Calculated properties

We ran r2SCAN+rVV10 on a C atom (bonded to H, N and C; one of 2 alike) of intact adsorbed pyridine on clean (110) surface of In0.5Ga0.5As (surface concentration Γ = 0.69 nm⁻²) (remark: the alloy is an ordered stand-in) and found that its r(C-H) is 1.08 Å, its r(C-N) is 1.34 Å, its interatomic distance between bonded C atoms is 1.38 Å and its vertical position with respect to the top non-H surface atom prior to adsorption is 1.9 Å.
We ran harmonic transition-state theory on optB88-vdW//rev-vdW-DF2 on the bond-breaking step CH3CH2I* → C2H5* + I* on chlorine-precovered molybdenum (110), 8.9 Cl nm⁻² (slab cell with a surface area of 1.12 nm²) (remark: the same calculation in rev-vdW-DF2 missed its lab check on clean surfaces' barriers; the barrier may be too high, as the path starts above the reactants' lowest state; the saddle is mainly another motion than the bond's breaking) and found that its log10 of the forward rate coefficient in s⁻¹ at 200 °C is -4.9, its log10 of the forward rate coefficient in s⁻¹ at 300 °C is -1.9, its log10 of the forward rate coefficient in s⁻¹ at 400 °C is 0.2 and its log10(reaction probability per collision from the gas) at 300 °C, site blocking by the layer ignored is -14.7.
When zinc blende ZnO with Si on 2.08% of the cation sites and compensating vacancies on 2.08% of the cation sites (stress-free, one quasi-random Zn46SiO48 cell) is calculated with HSE06 on r2SCAN+rVV10 geometries (remark: not checked against measurements), the energy relative to the wurtzite phase is 25.1 meV per formula unit.
We ran PBE0-D3(BJ)/SMD//B3LYP-D4 on Si–O bond cleavage in the gallium silicate cluster model SiF3–OGa(OH)2(H2O) by F⁻ in aqueous solution (3 additional explicit water molecules, 1 M etchant, associative mechanism) (remark: this method missed its lab check; the metal has fewer neighbors than in many solids, so may react far more easily than its film; the metal may hold too few waters; forms with a further bridge, which can be much lower, were left out) and found that its free energy of activation ΔG_act (25 °C, max. rise from reactants or any prior minimum) is 28.9 kJ mol⁻¹ and its log10(k_Eyring/s⁻¹) per bond at 25 °C with 1 mol/L etchant is 7.7.
When O-site Cl in amorphous In-Ga mixed oxide ([In]:[Ga] = 1:5) (in place of an O atom that had three Ga nearest neighbors at 1.87, 1.91 and 1.92 Å) is calculated with HSE06 hybrid DFT (remark: a learned potential made the glass; not checked against measurements; one site in one model; includes a lasting rearrangement of the glass), the Fermi level, counted upwards from the conduction band minimum, at which the ion takes two electrons and parts into a neutral O vacancy and a distant ion (charge +1) is 0.29 eV.
We ran PBE0-D3(BJ)/SMD//B3LYP-D4 on the aqueous cleavage of the Si-O bond of Si(C(CH3)3)(OH)2-OSiH3 (a cluster model of a low-k film or a silane's monolayer) by water (helped by H3PO4) (3 additional explicit water molecules, 1 M etchant, associative mechanism) (remark: this method missed its lab check; the change with temperature is unreliable) and found that its log10(k_Eyring/s⁻¹) per bond at 80 °C with 1 mol/L etchant is -6.4 and its log10(k_Eyring/s⁻¹) per bond at 160 °C with 1 mol/L etchant is -4.9.
We ran RPBE//rev-vdW-DF2 on Al(N(CH3)2)F(ads) on Ni2Al3(10-11) (Al-terminated) (remark: the same calculation in rev-vdW-DF2 missed its lab check) and found that its formation energy relative to Al(s), CH4(g), NH3(g), HF(g) and H2(g) is -0.19 eV.
We ran HSE06 hybrid DFT on a boron substitutional on silicon neighboring a lithium interstitial defect in low quartz (SiO2) (charge -1, spin 1/2, about C1 symmetry, nucleus: O with 2 Si at 1.60 to 1.66 Å, 1.66 Å from the atom with the most spin) (remark: this charge is never the stable one) and found that its ¹⁷O A-tensor eigenvalue of smallest magnitude is -14.6 MHz, its ¹⁷O principal hyperfine coupling constant (middle by magnitude) is -14.8 MHz, its ¹⁷O A-tensor eigenvalue of largest magnitude is -20.7 MHz and its core contribution to the ¹⁷O Fermi contact term is 1.05 MHz.
When [Ce(C3H3O4)(OH)(H2O)6]²⁺ + C3H2O4²⁻ = [Ce(C3H2O4)2(H2O)4] + 3 H2O (aqueous) (ligand, in any protonation state: malonate) is calculated with ωB97M-V/SMD//B3LYP-D4 with no outer waters (remark: this method missed its lab check; the method's mean absolute error on like measurements is 9.3 log units), the log₁₀ K_bind (25 °C) is 20.5 and the standard reaction free energy ΔG° at 25 °C is -116.9 kJ mol⁻¹.
We ran HSE06 hybrid DFT on a rhenium substitutional on beryllium in wurtzite BeO (P63mc, no. 186) (chemical potentials referenced to the elemental phases) (remark: an unsure finite-size correction; a hybrid suits this metal reservoir poorly; not checked against measurements) and found that its E_f(q = -5, EF = E_VBM) is 50.65 eV.
When phosphorus hopping between interstitial positions in orthorhombic ZrSi2 (Cmcm, no. 63) (resting state: P_Si + kicked-out Si) is calculated with PBEsol on rescaled r2SCAN geometries (remark: not checked against measurements; a lower path may have been missed), the migration barrier for 3D diffusion without ZPE correction is 2.69 eV and the energy barrier to diffusion in 3D with zero-point vibrational energy from r2SCAN is 2.70 eV.
We ran r2SCAN+rVV10 on a shorted capacitor of wurtzite Al0.86B0.14N (0001) between Cu(111) electrodes (8 cation planes thick, ordered alloy with zigzag chains of the rarer cation, fcc Cu strained to fit the film, abrupt single-domain model) (remark: not checked against measurements) and found that its average out-of-plane polar off-centering of cations relative to anions in the bulk is 0.56 Å.
We ran r2SCAN-D4/SMD//B3LYP-D4 on the wet-etch step in which HF in water breaks the Ge-O bond of the GeO2 cluster model Ge(OH)3-OGe(OH)3 (4 additional explicit water molecules, 1 M etchant, associative mechanism) (remark: this method missed its lab check; the change with temperature is unreliable) and found that its log10(k_Eyring/s⁻¹) per bond at 80 °C with 1 mol/L etchant is 7.7.
We ran LC-ωPBE-D3(BJ)/SMD//B3LYP-D4 on the reaction of NH2OH, via its O atom, with the SiO2 cluster model SiF3-OSiH3 that breaks the Si–O bond in aqueous solution (3 additional explicit water molecules, 1 M etchant, associative mechanism) (remark: this method missed its lab check; in ωB97M-V/SMD it lies below a neighboring minimum, so is no barrier from that side) and found that its free energy of TS4 (2 hydrogen transfers) relative to the isolated reactants at 25 °C is 11.0 kJ mol⁻¹ and its free energy of the fifth transition state (hydrogen transfer) with respect to the isolated reactants at 25 °C is 9.1 kJ mol⁻¹.
We ran harmonic transition-state theory on rev-vdW-DF2 on the reaction Ni(tmeda)Cl2* → Ni(tmeda)Cl* + Cl* on Ni/Si-terminated NiSi(111) precovered with 2.6 H per nm² (1.54 nm² cell, tmeda: tetramethylethylenediamine) (remark: this method missed its lab check on clean surfaces' barriers; an adsorbed state may be short-lived; may be too fast, as any rise to the separated fragments isn't counted) and found that its log10 of the forward rate coefficient in s⁻¹ at 200 °C is 10.8, its log10 of the forward rate coefficient in s⁻¹ at 300 °C is 11.1 and its log10 of the forward rate coefficient in s⁻¹ at 400 °C is 11.3.
When a hydroxyl's H at an O vacancy holding two H (charge +2) in amorphous In-Zn oxide (In:Zn = 1:3) is calculated with HSE06 on r2SCAN geometries (remark: such values missed their lab check, which had only other elements; a learned potential made the glass), the ²H C_Q magnitude (mean of 7 sites) is 0.249 MHz, the ²H C_Q magnitude (min. of 7 sites) is 0.171 MHz, the maximum magnitude of the ²H quadrupolar coupling constant C_Q over 7 sites is 0.297 MHz and the standard deviation (1σ) of the magnitude of the ²H quadrupolar coupling constant C_Q over 7 sites is 0.047 MHz.